DFT results

- GaNiPtSc (11-20) surface in P-6m2, no. 187, 8.3 Å thick layer: PBEsol density of electronic states g(E) within roughly 0.2 eV on either side of the Fermi level 0.632 states/eV per atom
- TiMo3 in P21/m, (010) surface, 8.8 Å film: PBEsol density of electronic states g(E) within roughly 0.2 eV on either side of the Fermi level 0.860 states/eV per atom
- Pd2CuAl3 in P-3m1, (11-20) surface, 4.3 Å film: LDA density of electronic states g(E) within roughly 0.2 eV on either side of the Fermi level 0.336 states/eV per atom
- Al3Sc5 (110) surface in P4/mmm, no. 123, 6.6 Å thick layer: HSE06 density of electronic states g(E) within roughly 0.2 eV on either side of the Fermi level 0.807 states/eV per atom
- Co4IrNi2 (11-20) surface in R3m, no. 160, 6.3 Å thick layer: r2SCAN density of electronic states g(E) within roughly 0.2 eV on either side of the Fermi level 0.951 states/eV per atom, near-E_F spin polarization -51.07 %, largest atomic spin magnetic moment 2.136 μB
- Sc2PBi in P63/mmc, (11-20) surface, 9.4 Å film: r2SCAN density of electronic states g(E) within roughly 0.2 eV on either side of the Fermi level 0.533 states/eV per atom
- Au2BaSbSn in I-4m2, no. 119: MGGAC density of electronic states g(E) within roughly 0.2 eV on either side of the Fermi level 0.339 states/eV per atom
- CuGa2Te4 (101) surface in I-42m, no. 121, 5.2 Å thick layer: r2SCAN density of electronic states g(E) within roughly 0.2 eV on either side of the Fermi level 1.107 states/eV per atom
- LaSiZn (11-20) surface in P-6m2, no. 187, 10.4 Å thick layer: AM05 density of electronic states g(E) within roughly 0.2 eV on either side of the Fermi level 0.739 states/eV per atom
- SrMnIrP2 in I-4m2: PBEsol density of electronic states g(E) within roughly 0.2 eV on either side of the Fermi level 0.535 states/eV per atom, Voigt–Reuss–Hill shear modulus 54.91 GPa, Hill-averaged Young's modulus 138.0 GPa, C11 232.6 GPa, C12 87.19 GPa, C13 62.07 GPa
- GaRh2Ta (110) surface in P4/mmm, no. 123, 8.1 Å thick layer: HISS+SOC density of electronic states g(E) within roughly 0.2 eV on either side of the Fermi level 0.520 states/eV per atom
- Zr4IrPt in P4/mcc, (101) surface, 6.3 Å film: PBEsol density of electronic states g(E) within roughly 0.2 eV on either side of the Fermi level 1.197 states/eV per atom